First-principles data

* K2Na2SnO4 (space group C2/m): DFT-PBEsol (remark: doubtful) static dielectric constant 9.1
* Hf3TaRh2 (space group P4/mmm): PET-MAD-S 1.6 (machine-learned potential) (remark: without LO-TO splitting) highest zone-center phonon 179 cm⁻¹
* Ba2BeN2 (space group No. 139), under uniaxial strain of -0.75% in the [100] direction: evGW0@r²SCAN computed smallest direct gap 1.747 eV
* NiCuSb2 (space group No. 164), +1% (11-20) biaxial strain: optB88-vdW density of states within about 0.2 eV of the Fermi level 0.381 states/eV per atom, mean Fermi velocity 7.348 10⁵ m/s
* Ta4GeSiN2 (space group No. 187): DFT-PBEsol elastic constant C33 344.6 GPa, elastic constant C44 174.9 GPa, Poisson's ratio (Hill average) 0.344, longitudinal speed of sound in a polycrystal 5.156 km/s, transverse speed of sound in a polycrystal 2.516 km/s, elastic Debye temperature 353.2 K
* RbNa5H6 (space group No. 189): DFT (r2SCAN) density 1.764 g/cm³, mean distance to the nearest neighbour 2.346 Å, lattice constant a 6.061 Å, lattice constant c 6.112 Å, mean distance from Na to its 6 nearest neighbours 2.501 Å, mean distance from Rb to its 6 nearest neighbours 2.723 Å
* L12 TaAl3: DFT (LDA) computed band gap 0.00 eV; vs observed: TaAl3 (I4/mmm): band gap 0 eV (metallic, no gap)
* AlYPd2 (space group P4/mmm), on the lattice of MgYPd2: DFT (r2SCAN) density of states within about 0.2 eV of the Fermi level 0.455 states/eV per atom, mean Fermi velocity 6.802 10⁵ m/s, Drude plasma energy (mean over directions) 5.933 eV, Drude plasma energy (in the basal plane) 6.053 eV, Drude plasma energy (along c) 5.684 eV, resistivity times mean free path, ρλ (mean over directions) 10.35 10⁻¹⁶ Ω m²
* Fe2CoGe (space group F-43m): DFT-PBEsol elastic constant C12 197.3 GPa, elastic constant C44 137.6 GPa, largest spin moment on one atom 2.661 μB, Poisson's ratio (Hill average) 0.330, longitudinal speed of sound in a polycrystal 6.146 km/s, transverse speed of sound in a polycrystal 3.095 km/s
* V6AlZn (space group No. 200): DFT-PBEsol volume 13.2 Å³ per atom
* InAl2GaAs2Sb2 (space group No. 6): DFT-PBEsol (remark: without LO-TO splitting) highest zone-center phonon 350 cm⁻¹
* Cs2Bi2O5 (space group No. 1): HSEsol computed band gap 2.54 eV